Zn2SiO4 (Pmn21) was studied in r2SCAN, where its magnetic moment equals 0.00 μB/atom. Within r2SCAN, Mn4Co (I4/mmm) is found to have a magnetic moment of 0.00 μB/atom. Within r2SCAN, monoclinic cesium niobate (CsNbO₃) (P2₁/c) is found to have a magnetic moment of 0.00 μB/atom. Within vdW-DF-cx, Zr2Te3 (P63/mmc) is found to have a magnetic moment of 0.00 μB/atom. Within PBEsol, orthorhombic CrAlBeSe₄ (Imma) is found to have a magnetic moment of 0.00 μB/atom. tetragonal Be₂CuBS₄ (I4̄2m) was studied in HSE06, where its magnetic moment equals 0.00 μB/atom. Within HSE06, ErCuO2 (P63/mmc) (remark: 4f moments left out) is found to have a magnetic moment of 0.00 μB/atom. tetragonal TaMnBa₂O₆ (I4/mmm) was studied in r2SCAN+U, where its magnetic moment equals 0.00 μB/atom.